First-principles data

In2TiFCl4 (space group P4/mmm) / r2SCAN / maximum site-projected spin moment 0.866 μ_B
AgVO3 (space group C2/m), on the lattice of AgTaO3 / PBEsol / photon energy at which the absorption coefficient reaches 10 μm⁻¹ 2.237 eV / refractive index n (λ = 589 nm) 3.214 / imaginary refractive index (589 nm) 0.262 / refractive index n (λ = 193 nm) 1.722
Pb₂SSe (space group P3m1) / LDA / m_h* (harmonic average over directions) 0.301 m0
InYSe2 (space group Cmme) / HSE06 (remark: doubtful: it includes the strain energy of another functional's geometry) / formation energy -1.26 eV/atom
cesium dichlorobromide (CsBrCl₂) (space group P6₃/mmc), +1% biaxial strain in the (0001) plane / PBEsol / E_strained − E_unstrained 0.200 meV atom⁻¹ / average in-plane stress (tensile positive) 0.099 GPa
Pt4Cu3 (space group R3), -1.5% uniaxial strain along [1-100], other dimensions held / WC / density of states within about 0.2 eV of the Fermi energy 0.808 states/eV per atom
Li₂NiBr₅ (space group Cm), -0.8% biaxial strain in the (010) plane / r2SCAN / total magnetic moment per atom 0.00 Bohr magnetons per atom
LaAuIn₅ (space group P4/mmm) / HSE06 (remark: without LO-TO splitting) / highest-frequency Γ mode without LO–TO splitting 149 cm-1
TiSnTaS₆ (space group P3m1), +0.5% uniaxial strain along [11-20] / rVV10 / density of states within about 0.2 eV of the Fermi energy 0.343 states/eV per atom / E_strained − E_unstrained 0.212 meV atom⁻¹ / longitudinal stress in uniaxial tension (+) or compression (−) 0.617 GPa
C₃H₅N₉ (space group P1̄) / r2SCAN+D3(BJ) (remark: doubtful) / m_h* (harmonic average over directions) 5.416 m0
Hf₄Sb₂AsP (space group P3̄m1) / WC / density of states within about 0.2 eV of the Fermi energy 0.228 states/eV per atom
SnZnSe₂ (space group P3m1), at 6 GPa / LC-ωPBE / calculated E_g^dir 4.646 eV